When cleavage fracture on a (100) plane decorated with C_N substitutional defects in TiN (Fm-3m, cubic) (2.79 C per nm² or 1 per 4 primitive cells of the plane, neutral cell, cut between atomic planes 2.12 Å apart, with Ti and N outermost on both sides) is calculated with RPBE on rescaled r2SCAN geometries (remark: not checked against measurements), the change in rigid work of separation per C atom relative to the pure crystal is 0.31 eV, the critical stress σ_c for rigid cleavage, estimated at the r²SCAN peak-stress opening is 27.6 GPa and the relative shift of the maximum traction from the pure-crystal value, estimated at the opening of maximum traction in r2SCAN is 2.6 %.